[r2SCAN meta-GGA] MgV4Ru5 [P4/mmm] (remark: metallic, and in good metals electrons carry most of the heat): B/G = 2.00, vl = 6.30 km/s, transverse sound velocity = 3.46 km/s, mean sound velocity vm = 3.85 km/s, θ_Debye = 479 K, amorphous limit of the lattice thermal conductivity = 1.3 W/mK
[r2SCAN+rVV10] C5H3CuIN3S [P2_1/c]: B/G = 2.84, vl = 2.85 km/s, transverse sound velocity = 1.40 km/s, mean sound velocity vm = 1.57 km/s, θ_Debye = 191 K, amorphous limit of the lattice thermal conductivity = 0.52 W/mK
[r2SCAN+rVV10] Y3In3ZrTe8 [R-3m] (remark: metallic, and in good metals electrons carry most of the heat): B/G = 1.29, vl = 3.21 km/s, transverse sound velocity = 1.98 km/s, mean sound velocity vm = 2.19 km/s, θ_Debye = 201 K, amorphous limit of the lattice thermal conductivity = 0.38 W/mK
[r2SCAN+rVV10] NiIn2SnTe [P4/mmm] (remark: metallic, and in good metals electrons carry most of the heat): B/G = 2.14, vl = 3.86 km/s, transverse sound velocity = 2.07 km/s, mean sound velocity vm = 2.31 km/s, θ_Debye = 237 K, amorphous limit of the lattice thermal conductivity = 0.53 W/mK
[r2SCAN meta-GGA] Au4Sb [I4/m] (remark: metallic, and in good metals electrons carry most of the heat): B/G = 15.5, vl = 2.90 km/s, transverse sound velocity = 0.71 km/s, mean sound velocity vm = 0.81 km/s, θ_Debye = 90 K, amorphous limit of the lattice thermal conductivity = 0.34 W/mK
[r2SCAN+rVV10] Ba6As3O [Cmc2_1] (remark: metallic, and in good metals electrons carry most of the heat): B/G = 2.88, vl = 2.97 km/s, transverse sound velocity = 1.45 km/s, mean sound velocity vm = 1.63 km/s, θ_Debye = 144 K, amorphous limit of the lattice thermal conductivity = 0.29 W/mK
[r2SCAN meta-GGA] TaPd4Pt4 [I4/mmm] (remark: metallic, and in good metals electrons carry most of the heat): B/G = 3.06, vl = 4.45 km/s, transverse sound velocity = 2.12 km/s, mean sound velocity vm = 2.39 km/s, θ_Debye = 287 K, amorphous limit of the lattice thermal conductivity = 0.79 W/mK
[r2SCAN+rVV10] WOCl4 [I4]: B/G = 1.45, vl = 2.74 km/s, transverse sound velocity = 1.64 km/s, mean sound velocity vm = 1.82 km/s, θ_Debye = 190 K, amorphous limit of the lattice thermal conductivity = 0.41 W/mK
[r2SCAN meta-GGA] TmRhGe [Pnma] (remark: metallic, and in good metals electrons carry most of the heat): B/G = 2.15, vl = 4.56 km/s, transverse sound velocity = 2.44 km/s, mean sound velocity vm = 2.73 km/s, θ_Debye = 310 K, amorphous limit of the lattice thermal conductivity = 0.77 W/mK
[r2SCAN meta-GGA] Pt2Cu3Au3 [Immm] (remark: metallic, and in good metals electrons carry most of the heat): B/G = 4.44, vl = 3.76 km/s, transverse sound velocity = 1.57 km/s, mean sound velocity vm = 1.77 km/s, θ_Debye = 215 K, amorphous limit of the lattice thermal conductivity = 0.64 W/mK
[r2SCAN meta-GGA] Sr2Ca3Ag2 [C2/m] (remark: metallic, and in good metals electrons carry most of the heat): B/G = 2.56, vl = 3.19 km/s, transverse sound velocity = 1.62 km/s, mean sound velocity vm = 1.81 km/s, θ_Debye = 163 K, amorphous limit of the lattice thermal conductivity = 0.33 W/mK
[r2SCAN meta-GGA] Cu4FeGe2S7 [C2]: B/G = 2.30, vl = 5.45 km/s, transverse sound velocity = 2.86 km/s, mean sound velocity vm = 3.20 km/s, θ_Debye = 361 K, amorphous limit of the lattice thermal conductivity = 0.89 W/mK
[r2SCAN+rVV10] Y8AsTe4S3 [R-3m] (remark: metallic, and in good metals electrons carry most of the heat): B/G = 1.70, vl = 4.97 km/s, transverse sound velocity = 2.86 km/s, mean sound velocity vm = 3.17 km/s, θ_Debye = 322 K, amorphous limit of the lattice thermal conductivity = 0.69 W/mK
[r2SCAN meta-GGA] Mn2Pd4AlSn [R-3m] (remark: metallic, and in good metals electrons carry most of the heat): B/G = 3.24, vl = 4.73 km/s, transverse sound velocity = 2.21 km/s, mean sound velocity vm = 2.49 km/s, θ_Debye = 298 K, amorphous limit of the lattice thermal conductivity = 0.82 W/mK
[r2SCAN+rVV10] Y8As3PSe3 [R-3m] (remark: metallic, and in good metals electrons carry most of the heat): B/G = 1.58, vl = 5.18 km/s, transverse sound velocity = 3.04 km/s, mean sound velocity vm = 3.36 km/s, θ_Debye = 342 K, amorphous limit of the lattice thermal conductivity = 0.73 W/mK
[r2SCAN meta-GGA] SrCaMg2Sn2 [P3m1] (remark: metallic, and in good metals electrons carry most of the heat): B/G = 1.25, vl = 4.44 km/s, transverse sound velocity = 2.76 km/s, mean sound velocity vm = 3.05 km/s, θ_Debye = 297 K, amorphous limit of the lattice thermal conductivity = 0.60 W/mK
[r2SCAN+U] Ag2FeInO4 [P-3m1]: B/G = 3.97, vl = 5.15 km/s, transverse sound velocity = 2.24 km/s, mean sound velocity vm = 2.53 km/s, θ_Debye = 315 K, amorphous limit of the lattice thermal conductivity = 0.94 W/mK
[r2SCAN+rVV10] C14H11NO [P21]: B/G = 3.50, vl = 3.56 km/s, transverse sound velocity = 1.62 km/s, mean sound velocity vm = 1.83 km/s, θ_Debye = 255 K, amorphous limit of the lattice thermal conductivity = 0.83 W/mK
[r2SCAN meta-GGA] MgPd3Zn2 [P4/mmm] (remark: metallic, and in good metals electrons carry most of the heat): B/G = 2.41, vl = 4.83 km/s, transverse sound velocity = 2.49 km/s, mean sound velocity vm = 2.79 km/s, θ_Debye = 341 K, amorphous limit of the lattice thermal conductivity = 0.92 W/mK
[r2SCAN meta-GGA] YP2O7 [Pa-3] (remark: metallic, and in good metals electrons carry most of the heat): B/G = 3.43, vl = 6.99 km/s, transverse sound velocity = 3.20 km/s, mean sound velocity vm = 3.61 km/s, θ_Debye = 416 K, amorphous limit of the lattice thermal conductivity = 1.1 W/mK
[r2SCAN+rVV10] Li3(TeO3)(OH) [P2_1/m]: B/G = 1.56, vl = 4.34 km/s, transverse sound velocity = 2.55 km/s, mean sound velocity vm = 2.82 km/s, θ_Debye = 374 K, amorphous limit of the lattice thermal conductivity = 1.0 W/mK
[r2SCAN meta-GGA] La6Mg2CO [Fm-3m] (remark: metallic, and in good metals electrons carry most of the heat): B/G = 1.70, vl = 4.26 km/s, transverse sound velocity = 2.44 km/s, mean sound velocity vm = 2.71 km/s, θ_Debye = 265 K, amorphous limit of the lattice thermal conductivity = 0.55 W/mK
[r2SCAN meta-GGA] Cs3PO3S [P2_1/m]: B/G = 1.99, vl = 3.20 km/s, transverse sound velocity = 1.76 km/s, mean sound velocity vm = 1.96 km/s, θ_Debye = 200 K, amorphous limit of the lattice thermal conductivity = 0.44 W/mK
[r2SCAN meta-GGA] β-TiCu4 (remark: metallic, and in good metals electrons carry most of the heat): B/G = 2.80, vl = 5.39 km/s, transverse sound velocity = 2.65 km/s, mean sound velocity vm = 2.98 km/s, θ_Debye = 384 K, amorphous limit of the lattice thermal conductivity = 1.1 W/mK